At the rev-vdW-DF2 level, bond cleavage in Mo(NH)F5* yielding MoNF5* and H* on the Mo/N-terminated (001) facet of β-phase Mo2N (remark: this method puts whole depositions too far uphill) shows a reaction energy at infinite separation of the adsorbed species of -0.60 eV. According to rev-vdW-DF2, SiI* → I* + Si* on the Si-terminated (110) surface of Mo3Si (remark: not checked against measurements) has a reaction energy at infinite separation of the adsorbed species of -0.41 eV. At the r2SCAN+rVV10//rev-vdW-DF2 level, the Co(CH2CCH2)(CO)* fragmentation step giving Co(CH2CCH2)* + CO* on an Co(0001) slab (remark: this method puts whole depositions too far uphill) shows a reaction energy at infinite separation of the adsorbed species of 0.00 eV. According to rev-vdW-DF2//r2SCAN+rVV10, the reaction O-H* + Hf(NMe2)4 → O-Hf(NMe2)3* + HNMe2 (Hf(NMe2)4 = tetrakis(dimethylamido)hafnium) at a full inhibitor layer of methanesulfonic acid (bound by MeSO3H + OH* → CH3SO3* + H2O; 3.4 per nm²) on non-crystalline SiO2 with 4.1 surface OH groups per square nanometer (1.45 nm² periodic slab model) (remark: not checked against measurements; one patch of a glass that a learned potential made; the slab has a lower form) has an E(separated products) − E(separated reactants) of -0.22 eV. According to RPBE//rev-vdW-DF2, the reaction CH2CO* → CH2C* + O* on Rh(211) (remark: not checked against measurements) has a reaction energy at infinite separation of the adsorbed species of -0.36 eV. According to optB88-vdW//rev-vdW-DF2, the loss of one O atom from adsorbed MoO3 to the Mo(111) surface, leaving MoO2* and O* (remark: this method puts whole depositions too far uphill) has a reaction energy at infinite separation of the adsorbed species of 0.38 eV. According to r2SCAN on r2SCAN+rVV10 geometries, the reaction Si-O + HCl → Si-Cl + H-O of one molecule with one Si-O bond in methylated silica glass (SiCOH) with three Si atoms per methyl group (simulation cell Si30C10O55H30) (single reaction site picked for a low TS: breaking bond 1.62 Å, first shell of attacked Si 4 O, first shell of leaving O 2 Si, angle at leaving atom 122°) (remark: the same calculation in r2SCAN+rVV10 missed its lab check on reaction energies; the glass is a bond-switching model) has a ΔrE relative to the infinitely separated molecule and glass, negative if exoergic of 0.46 eV. According to r2SCAN+rVV10//rev-vdW-DF2, the reaction Ir(MeCp)(chd)* + H* → Ir(chd)* + MeCpH* on Ir(211) (MeCpH: 1-methylcyclopentadiene, chd: 1,3-cyclohexadiene) (remark: this method puts whole depositions too far uphill) has a reaction energy at infinite separation of the adsorbed species of -1.08 eV.